According to PBEsol, tetragonal BaCsSb (space group P4/nmm) (remark: doubtful) has a direction-averaged optical dielectric constant of 6.162 and an orientationally averaged refractive index in the long-wavelength limit of 2.482.
At the SevenNet-l3i5 (machine-learned potential) level, cubic InCa3N (space group Pm-3m) shows a softest optical mode frequency at q = 0 (negative if unstable) of 98.95 cm-1.
According to HISS, cubic Al2MoNaF6 (space group Fm-3m) has an average electron effective mass of 0.50 mₑ.
According to HSE06, CuPt-ordered GaP0.5As0.5 has a calculated min. direct gap of 1.891 eV. In the lab, GaP0.5As0.5 (alloy, F-43m) shows a smallest direct gap of 2.04 eV (polycrystal, 1e+17 carriers per cm³, 300 K, electroreflectance).
According to AM05, tetragonal La2O2ClI (space group P4mm) has an atomic volume of 23.0 Å³ per atom.
According to r²SCAN, VNb2C2 (space group R-3m) has a basal-plane resistivity due to electron-phonon scattering at 300 K of 19.23 μΩ·cm, a phonon-limited resistivity along the c axis at 300 K of 15.63 μΩ·cm, an e-ph coupling constant of 0.384 and a mean free path of electrons at 300 K of 7.632 nm.
According to HISS, orthorhombic Ta2Zr2SiGe (space group Imma) has an atomic volume of 18.2 Å³ per atom.
At the r²SCAN level, monoclinic TiZrSb2O (space group C2/m) shows a DOS within ~0.2 eV of EF of 0.390 states/eV per atom.
At the HSE12s level, tetragonal AlSnMn (space group P4_2/mmc) (lattice parameters set to MnGaAl values) shows a DOS within ~0.2 eV of EF of 0.315 states/eV per atom, a DOS spin polarization near EF of 6.17 % and a largest local magnetic moment (spin contribution) of 3.954 μ_B.
According to PET-OMAD-S+D3(BJ) (machine-learned potential), wurtzite InN ([1-100], [11-20] shear strain component = +5.4%) has a strain energy of 6.621 meV/atom and a shear stress of 2.636 GPa.
According to HSE06+D3(BJ), hexagonal VTe2 (space group P6_3mc) (remark: doubtful) has an enthalpy of formation of -0.49 eV atom⁻¹.
According to PET-MAD-S 1.6 (machine-learned potential), orthorhombic Cd3MgSeTe3 (space group Pmm2) has an atomic volume of 33.0 Å³ per atom.
At the r²SCAN level, Cs2CoF6 (space group Fm-3m) (remark: doubtful: the run may have ended in a false, metastable or unconverged electronic or spin state) shows an a of 8.942 Å, a density of 4.075 g/cm^3, an average nearest-neighbor distance of 2.150 Å and an average nearest-neighbor distance for fluorine atoms of 1.854 Å. Measurements on Cs2CoF6 (Fm-3m) find a = 8.91 Å (K2PtCl6 type).
At the r²SCAN level, tetragonal SnPbSe2 (space group P4/mmm) (under biaxial strain of +1.6% in the (001) plane) shows a strain energy of 6.005 meV/atom and a mean in-plane stress σ∥ (positive = tensile) of 2.017 GPa.
According to MS-PBEl, trigonal MnHgSeTe (space group P3m1) (remark: not the ground state) has a DOS within ~0.4 eV of EF of 0.051 states/eV per atom, a DOS spin polarization near EF of 20.22 % and a largest local magnetic moment (spin contribution) of 4.457 μ_B.
According to PET-OMat-S (machine-learned potential), tetragonal AlCu2Ta (space group P4/mmm) has an enthalpy of formation of -0.12 eV atom⁻¹.
At the LDA level, rhombohedral Sc3S2 (space group R-3m) (+1.2% uniaxial deformation along [0001]) shows a DOS within ~0.2 eV of EF of 0.959 states/eV per atom, a strain energy of 0.925 meV/atom and a uniaxial stress σ (positive in tension) of 1.431 GPa.
At the PBEsol level, VSb4 (space group C2/c) shows an atomic volume of 25.7 Å³ per atom.
According to HSE06, trigonal Ge2SnS2Te (space group P3m1) has a calculated electronic band gap of 0.57 eV.
According to r²SCAN, monoclinic ordered MgS0.25Te0.75 (space group Cm) (under biaxial strain of -2% in the (001) plane) has an a of 14.39 Å, a lattice constant b of 4.338 Å, a c-axis lattice parameter of 7.810 Å, a density of 3.531 g/cm^3, an average nearest-neighbor distance of 2.615 Å and a smallest first-neighbour distance of sulfur of 2.451 Å.
At the r²SCAN level, alpha-AlF3 (space group R-3c) shows a direction-averaged optical dielectric constant of 1.929, an orientationally averaged refractive index in the long-wavelength limit of 1.389 and an optical anisotropy Δn (ne − no) of 0.001. In experiments on it, the refractive index is 1.38 (average index).
At the MACE-MPA-0 (machine-learned potential) level, Si6Sn2CGe3 (space group Fmm2) shows a Voigt–Reuss–Hill shear modulus of 19.76 GPa, an E_Hill of 52.32 GPa, a highest zone-center phonon frequency of the computed cell of 518.9 cm-1, a Si2CGe–Si2SnGe mixing energy (Fmm2 endmembers as reference) of 29.72 meV/atom, a Poisson's ratio νH in the Hill approximation of 0.324 and a speed of sound (longitudinal, polycrystalline) of 4.339 km/s.
According to mBEEF, rhombohedral Au2InSb (space group R-3m) (+1.6% uniaxial deformation along [1-100]) has a calculated electronic band gap of 0.00 eV.
According to MACE-MPA-0+D3(BJ) (machine-learned potential), BaPbI (space group R-3m) has a Voigt–Reuss–Hill shear modulus of 6.71 GPa, an E_Hill of 16.86 GPa, a C11 of 29.31 GPa, a C12 of 15.60 GPa, a C13 of 6.19 GPa and a C33 of 9.95 GPa.